Crystal & Symmetry & System & Theory & Remark & Result \\
\hline
Fe$_{5}$Al$_{3}$ & Im-3m & +2% (001) biaxial strain, out-of-plane dimension fixed & r²SCAN & doubtful & m$_{L}$ (most magnetic element) 0.058 μB; total energy per atom referenced to zero strain 6.537 meV per atom; mean in-plane stress σ$_{∥}$ (positive = tensile) 4.646 GPa \\
CoPt3 & Pm-3m & +1% uniaxial strain along [001] & WC & - & m$_{L}$ (most magnetic element) 0.057 μB \\
MnTeS$_{2}$ & R-3m & under biaxial strain of +2% in the (0001) plane & LDA & - & m$_{L}$ (most magnetic element) 0.017 μB; total energy per atom referenced to zero strain 8.051 meV per atom; mean in-plane stress σ$_{∥}$ (positive = tensile) 3.235 GPa \\
D03 Fe$_{3}$Al & - & under biaxial strain of +1% in the (111) plane & PBEsol & - & m$_{L}$ (most magnetic element) 0.056 μB; total energy per atom referenced to zero strain 2.740 meV per atom; mean in-plane stress σ$_{∥}$ (positive = tensile) 4.252 GPa \\